DFT results

Calculations on InSn4Te2 (space group R3m) with r²SCAN yield a bulk modulus B of 27 GPa.